Computed values

the reaction AlH2(CH3CH(CH3)O)* → AlH(CH3CH(CH3)O)* + H* on Al-terminated γ-TiAl(110) was studied in RPBE//rev-vdW-DF2 (remark: this method puts whole depositions too far uphill), where its ΔE_rxn (species adsorbed separately) equals -0.32 eV.